Calculated properties

Ti2Mo6Al (C2/m) by r²SCAN -> ħω_p 3.04 eV, √⟨v_F²⟩ 2.96 ×10⁵ m/s, interconnect figure of merit ρλ 16.8 ×10⁻¹⁶ Ω m², minimum plasma frequency 2.84 eV, maximum Drude plasma frequency 3.23 eV, ρ × λ (best axis) 14.9 ×10⁻¹⁶ Ω m²